Compound & Case & Method & Remark & ⁶⁷Zn quadrupole coupling constant (C_Q) [MHz] \\
\hline
a-InGaZnO$_{4}$ obtained at a quenching rate of 270 K ps⁻¹ & Zn atom (bonded to 4 O; 3.96 Å from the defect) at interstitial H (charge +1; as a hydroxyl; nearest metals Ga at 2.5 Å, Zn at 2.5 Å, Ga at 2.7 Å, Ga at 3.4 Å and In at 3.4 Å) & LAK on r2SCAN geometries & such values missed their lab check; a learned potential made the glass & -17.2 \\